Computed values

According to r2SCAN, CuAu4Al2 in R-3m, No. 166 has a states at Fermi level with spin-orbit coupling of 0.24 per eV per atom.

According to r2SCAN, V2MoAu in P4/mmm, No. 123 has a states at Fermi level with spin-orbit coupling of 0.47 per eV per atom.

According to r2SCAN, Ca2AuZn7 in P-4m2, No. 115 has a states at Fermi level with spin-orbit coupling of 0.45 per eV per atom.

At the r2SCAN level, Zr5TaRh6 in C2/m shows a states at Fermi level with spin-orbit coupling of 0.45 per eV per atom and a cohesive energy with spin-orbit coupling of 6.41 eV/atom.

According to r2SCAN, TaFeRu2 in P4/mmm, No. 123 has a states at Fermi level with spin-orbit coupling of 0.30 per eV per atom and a cohesive energy with spin-orbit coupling of 6.37 eV/atom.

According to r2SCAN+rVV10, Y8SbTe4Se3 in R-3m, No. 166 has a states at Fermi level with spin-orbit coupling of 0.43 per eV per atom.

At the r2SCAN level, CaBi(AsO4)2 in I-4, No. 82 shows a states at Fermi level with spin-orbit coupling of 0.44 per eV per atom.

According to r2SCAN, IrPd2Al8 in C2/m, No. 12 has a states at Fermi level with spin-orbit coupling of 0.23 per eV per atom.